B2GP-PLYP-D3(BJ)//ωB97X-D3(BJ) run on reaction Cu(PF₃)(g) + e⁻ → Cu⁺(g) + PF₃(g) + 2e⁻ (remark: not checked against measurements) finished: 0 K thermochemical threshold energy = 8.17 eV
PBE0-D3(BJ)//ωB97X-D3(BJ) run on gas-phase dissociative ionization e⁻ + AlCpMe2 → AlMe2 + Cp⁺ + 2 e⁻ (remark: not checked against measurements) finished: 0 K thermochemical threshold energy = 11.55 eV
ωB97M-V//ωB97X-D3(BJ) run on RhH(PF₃)⁺ + PF₃ + 2e⁻ channel in electron ionization of gas-phase RhH(PF₃)₂ (remark: not checked against measurements) finished: 0 K thermochemical threshold energy = 9.34 eV
r2SCAN-D4//ωB97X-D3(BJ) run on the gas-phase dissociative electron attachment e⁻ + InHBr2 → InBr2 + H⁻ (remark: not checked against measurements) finished: 0 K thermochemical threshold energy = 1.98 eV
ωB97M-V//ωB97X-D3(BJ) run on dissociation of an isolated SnCl₂I₂ molecule into SnCl₂I and I⁻ upon capture of a free electron (remark: not checked against measurements) finished: 0 K thermochemical threshold energy = -0.65 eV
CCSD(T)//ωB97X-D3(BJ) run on gas-phase dissociative ionization e⁻ + Mo(O)MeCl → MoMeCl⁺ + O + 2 e⁻ (remark: not checked against measurements; some of this molecule's thresholds have a large triples correction) finished: 0 K thermochemical threshold energy = 14.91 eV
ωB97M-V//ωB97X-D3(BJ) run on gas-phase negative ion formation via e⁻ + HfFCl → HfCl⁻ + F (remark: not checked against measurements) finished: 0 K thermochemical threshold energy = 6.48 eV
B2GP-PLYP-D3(BJ)//ωB97X-D3(BJ) run on gas-phase dissociative ionization e⁻ + Hf(NH2)(NMe2)3 → Hf(NH2)(NMe2)2⁺ + NMe2 + 2 e⁻ (remark: not checked against measurements) finished: 0 K thermochemical threshold energy = 9.52 eV
r2SCAN-D4//ωB97X-D3(BJ) run on gas-phase dissociative electron attachment e⁻ + SiMe3(NC4H8) → SiMe3⁻ + NC4H8, ligand: pyrrolidino (remark: not checked against measurements) finished: 0 K thermochemical threshold energy = 2.98 eV
r2SCAN-D4//ωB97X-D3(BJ) run on gas-phase dipolar dissociation e⁻ + AlH₂(NH₃) → AlH₂⁻ + NH₃⁺ + e⁻ (remark: not checked against measurements) finished: 0 K thermochemical threshold energy = 10.03 eV
PBE0-D3(BJ)//ωB97X-D3(BJ) run on gas-phase DEA channel Al(SiH₃)₃ + e⁻ → Al(SiH₃)₂ + SiH₃⁻ (remark: not checked against measurements) finished: 0 K thermochemical threshold energy = 1.46 eV
PBE0-D3(BJ)//ωB97X-D3(BJ) run on gas-phase dissociative ionization e⁻ + NiCpF → NiF⁺ + Cp + 2 e⁻ (remark: not checked against measurements) finished: 0 K thermochemical threshold energy = 12.81 eV
r2SCAN-D4//ωB97X-D3(BJ) run on the gas-phase dissociative electron attachment e⁻ + AlMe(vinyl) → Al(vinyl)⁻ + CH3 (remark: not checked against measurements) finished: 0 K thermochemical threshold energy = 1.58 eV
B2GP-PLYP-D3(BJ)//ωB97X-D3(BJ) run on gas-phase dissociative ionization e⁻ + GaCpCl2 → GaCpCl + Cl⁺ + 2 e⁻ (remark: not checked against measurements) finished: 0 K thermochemical threshold energy = 17.04 eV
PBE0-D3(BJ)//ωB97X-D3(BJ) run on dissociation of an isolated IrO₂(OH)₂ molecule into IrO(OH)₂ and O⁻ upon capture of a free electron (remark: not checked against measurements) finished: 0 K thermochemical threshold energy = 1.77 eV
PBE0-D3(BJ)//ωB97X-D3(BJ) run on C₂H⁺ + CN + 2e⁻ channel in electron ionization of gas-phase HC₃N, parent molecule: cyanoacetylene finished: 0 K thermochemical threshold energy = 18.24 eV
r2SCAN-D4//ωB97X-D3(BJ) run on gas-phase DEA reaction e⁻ + WBr → W⁻ + Br (remark: not checked against measurements) finished: 0 K thermochemical threshold energy = 2.95 eV
r2SCAN-D4//ωB97X-D3(BJ) run on gas-phase dissociative ionization e⁻ + AlF3(SMe2) → AlF2(SMe2) + F⁺ + 2 e⁻ (remark: not checked against measurements) finished: 0 K thermochemical threshold energy = 24.40 eV
r2SCAN-D4//ωB97X-D3(BJ) run on dissociative electron attachment to gas-phase (InBr₃)2 yielding InBr₃⁻ and InBr₃ (remark: not checked against measurements) finished: 0 K thermochemical threshold energy = -1.37 eV
r2SCAN-D4//ωB97X-D3(BJ) run on gas-phase dissociative ionization e⁻ + SiH3(OSiMe3) → SiH3 + OSiMe3⁺ (rearranged) + 2 e⁻ (remark: not checked against measurements) finished: 0 K thermochemical threshold energy = 11.30 eV
ωB97M-V//ωB97X-D3(BJ) run on gas-phase dissociative electron attachment e⁻ + Mg(NH2)(OiPr) → Mg(OiPr) + NH2⁻ (remark: not checked against measurements) finished: 0 K thermochemical threshold energy = 2.95 eV
CCSD(T)//ωB97X-D3(BJ) run on electron-impact ion-pair formation from gas-phase VO(OH) giving V(OH)⁺ and O⁻ (remark: not checked against measurements; some of this molecule's thresholds have a large triples correction) finished: 0 K thermochemical threshold energy = 12.08 eV
r2SCAN-D4//ωB97X-D3(BJ) run on gas-phase dissociative ionization e⁻ + 1-C6H12 → CH2CHCH2CH2CH2⁺ (rearranged) + CH3 + 2 e⁻, parent molecule: 1-hexene finished: 0 K thermochemical threshold energy = 10.20 eV
B2GP-PLYP-D3(BJ)//ωB97X-D3(BJ) run on gas-phase dissociative electron attachment e⁻ + GeMe3(CH2tBu) → GeMe2(CH2tBu) + CH3⁻ (remark: not checked against measurements) finished: 0 K thermochemical threshold energy = 3.38 eV